First-principles data

CaSiF6 (R-3, rhombohedral) by DFT (r2SCAN) => ε<sub>s</sub> 4.6
Li2Ga2SeSTe2 (P1, #1) by DFT (PBEsol) => ε<sub>s</sub> 9.6
Al6As5Sb (Pmm2) by DFT (PBEsol) (remark: doubtful) => ε<sub>s</sub> 12.0
CaMg5P4 (P-3m1), +2.4% biaxial strain in the (0001) plane by DFT (PBEsol) => ε<sub>s</sub> 19.8